Calculated properties

Formula & Case & Method & Remark & Change in transition-state energy from the clean surface, with both energies relative to the gas [eV] \\
\hline
surface reaction Rh(CH2CHCH2)(CO)2_ads → Rh(CH2CHCH2)(CO)_ads + CO_ads on Rh(211) with a H precoverage of 11.2 × 10¹⁴ atoms/cm² & 1.07 nm² cell & r²SCAN+rVV10//rev-vdW-DF2 & the same calculation in rev-vdW-DF2 missed its lab check on clean surfaces' barriers; the slab's lower magnetic state isn't used; it binds differently on the clean surface & 1.02 \\